Calculated properties

a pair of neutral As and Tc atoms in vacuum (lowest electronic state found, classical scattering by the repulsive part of the potential, by centre-of-mass energy) was studied in scalar-relativistic ωB97M-V (remark: not checked against measurements), where its momentum-transport cross section for collisions at 100 eV equals 4.43 Å², its momentum-transport cross section for collisions at 300 eV equals 2.81 Å², its momentum-transport cross section for collisions at 1000 eV equals 1.51 Å² and its momentum-transport cross section for collisions at 3000 eV equals 0.810 Å².
Within scalar-relativistic CCSD(T), an isolated pair of neutral Cl and Pb atoms (lowest electronic state found, classical scattering by the repulsive part of the potential, by centre-of-mass energy) (remark: not checked against measurements) is found to have a momentum-transport cross section for collisions at 100 eV of 4.69 Å², a momentum-transport cross section for collisions at 300 eV of 2.85 Å² and a momentum-transport cross section for collisions at 1000 eV of 1.53 Å².
a pair of neutral Li and Ru atoms in vacuum (lowest electronic state found, classical scattering by the repulsive part of the potential, by centre-of-mass energy) was studied in scalar-relativistic r²SCAN (remark: not checked against measurements), where its momentum-transport cross section for collisions at 100 eV equals 1.89 Å², its momentum-transport cross section for collisions at 300 eV equals 1.01 Å², its momentum-transport cross section for collisions at 1000 eV equals 0.444 Å² and its momentum-transport cross section for collisions at 3000 eV equals 0.173 Å².
Within scalar-relativistic MP2, a pair of neutral S and Pt atoms in vacuum (lowest electronic state found, classical scattering by the repulsive part of the potential, by centre-of-mass energy) (remark: not checked against measurements) is found to have a momentum-transport cross section for collisions at 100 eV of 3.95 Å², a momentum-transport cross section for collisions at 300 eV of 2.56 Å² and a momentum-transport cross section for collisions at 1000 eV of 1.39 Å².
a pair of neutral B and W atoms in vacuum (lowest electronic state found, classical scattering by the repulsive part of the potential, by centre-of-mass energy) was studied in scalar-relativistic PBE0 (remark: not checked against measurements), where its momentum-transport cross section for collisions at 100 eV equals 2.50 Å², its momentum-transport cross section for collisions at 300 eV equals 1.47 Å², its momentum-transport cross section for collisions at 1000 eV equals 0.710 Å² and its momentum-transport cross section for collisions at 3000 eV equals 0.324 Å².
a pair of neutral He and Cs atoms in vacuum (lowest electronic state found, classical scattering by the repulsive part of the potential, by centre-of-mass energy) was studied in scalar-relativistic Hartree-Fock (remark: not checked against measurements), where its momentum-transport cross section for collisions at 100 eV equals 2.10 Å², its momentum-transport cross section for collisions at 300 eV equals 1.02 Å², its momentum-transport cross section for collisions at 1000 eV equals 0.395 Å² and its momentum-transport cross section for collisions at 3000 eV equals 0.146 Å².
Within scalar-relativistic r²SCAN, an isolated pair of neutral Fe and Br atoms (lowest electronic state found, classical scattering by the repulsive part of the potential, by centre-of-mass energy) (remark: not checked against measurements) is found to have a momentum-transport cross section for collisions at 100 eV of 3.74 Å², a momentum-transport cross section for collisions at 300 eV of 2.35 Å², a momentum-transport cross section for collisions at 1000 eV of 1.27 Å² and a momentum-transport cross section for collisions at 3000 eV of 0.635 Å².
a pair of neutral Y and Xe atoms in vacuum (lowest electronic state found, classical scattering by the repulsive part of the potential, by centre-of-mass energy) was studied in scalar-relativistic MP2 (remark: not checked against measurements; less sure, as one determinant describes the pair poorly), where its momentum-transport cross section for collisions at 100 eV equals 6.10 Å², its momentum-transport cross section for collisions at 300 eV equals 3.65 Å², its momentum-transport cross section for collisions at 1000 eV equals 1.92 Å² and its momentum-transport cross section for collisions at 3000 eV equals 1.02 Å².
Within scalar-relativistic LDA, a pair of neutral Re and Pb atoms in vacuum (lowest electronic state found, classical scattering by the repulsive part of the potential, by centre-of-mass energy) (remark: not checked against measurements) is found to have a momentum-transport cross section for collisions at 100 eV of 5.94 Å², a momentum-transport cross section for collisions at 300 eV of 3.92 Å², a momentum-transport cross section for collisions at 1000 eV of 2.31 Å² and a momentum-transport cross section for collisions at 3000 eV of 1.35 Å².
an isolated pair of neutral S and Co atoms (lowest electronic state found, classical scattering by the repulsive part of the potential, by centre-of-mass energy) was studied in scalar-relativistic CCSD(T) (remark: not checked against measurements; less sure, as one determinant describes the pair poorly), where its momentum-transport cross section for collisions at 3000 eV equals 0.427 Å².
an isolated pair of neutral Li and Pt atoms (lowest electronic state found, classical scattering by the repulsive part of the potential, by centre-of-mass energy) was studied in scalar-relativistic CCSD(T) (remark: not checked against measurements), where its momentum-transport cross section for collisions at 100 eV equals 2.08 Å², its momentum-transport cross section for collisions at 300 eV equals 1.15 Å², its momentum-transport cross section for collisions at 1000 eV equals 0.532 Å² and its momentum-transport cross section for collisions at 3000 eV equals 0.227 Å².
a pair of neutral Ni and Y atoms in vacuum (lowest electronic state found, classical scattering by the repulsive part of the potential, by centre-of-mass energy) was studied in scalar-relativistic ωB97M-V (remark: not checked against measurements), where its momentum-transport cross section for collisions at 100 eV equals 3.66 Å², its momentum-transport cross section for collisions at 300 eV equals 2.36 Å², its momentum-transport cross section for collisions at 1000 eV equals 1.36 Å² and its momentum-transport cross section for collisions at 3000 eV equals 0.713 Å².
a pair of neutral Na and Rh atoms in vacuum (lowest electronic state found, classical scattering by the repulsive part of the potential, by centre-of-mass energy) was studied in scalar-relativistic MP2 (remark: not checked against measurements), where its momentum-transport cross section for collisions at 100 eV equals 3.33 Å² and its momentum-transport cross section for collisions at 300 eV equals 1.98 Å².
a pair of neutral Zn and Tc atoms in vacuum (lowest electronic state found, classical scattering by the repulsive part of the potential, by centre-of-mass energy) was studied in scalar-relativistic r²SCAN (remark: not checked against measurements), where its momentum-transport cross section for collisions at 100 eV equals 4.12 Å², its momentum-transport cross section for collisions at 300 eV equals 2.56 Å², its momentum-transport cross section for collisions at 1000 eV equals 1.41 Å² and its momentum-transport cross section for collisions at 3000 eV equals 0.771 Å².
Within scalar-relativistic Hartree-Fock, a pair of neutral As and Bi atoms in vacuum (lowest electronic state found, classical scattering by the repulsive part of the potential, by centre-of-mass energy) (remark: not checked against measurements) is found to have a momentum-transport cross section for collisions at 100 eV of 5.22 Å², a momentum-transport cross section for collisions at 300 eV of 3.35 Å², a momentum-transport cross section for collisions at 1000 eV of 1.91 Å² and a momentum-transport cross section for collisions at 3000 eV of 1.04 Å².
Within scalar-relativistic r²SCAN, a pair of neutral Cd and La atoms in vacuum (lowest electronic state found, classical scattering by the repulsive part of the potential, by centre-of-mass energy) (remark: not checked against measurements) is found to have a momentum-transport cross section for collisions at 100 eV of 5.59 Å², a momentum-transport cross section for collisions at 300 eV of 3.57 Å², a momentum-transport cross section for collisions at 1000 eV of 2.06 Å² and a momentum-transport cross section for collisions at 3000 eV of 1.11 Å².